Simulation summary

C3 Hf1 Ta2 (space group Immm) / PET-OMat-S (machine-learned potential) (remark: without LO-TO splitting) / highest Γ-point phonon frequency 637 cm^-1
ordered AgBr0.25Cl0.75 (space group P-43m) / r²SCAN+D3(BJ) / highest Γ-point phonon frequency of the simulation cell 202.2 cm^-1 / mixing energy relative to AgBr and AgCl in the F-43m structure 0.544 meV/atom